Calculated properties

r2SCAN+rVV10 run on sodium thorium chloride Na3ThCl7 (P63mc) finished: volume = 25.0 A^3/atom
r²SCAN run on titanium nickel phosphide TiNiP (Pnma) finished: bulk modulus B0 = 205 GPa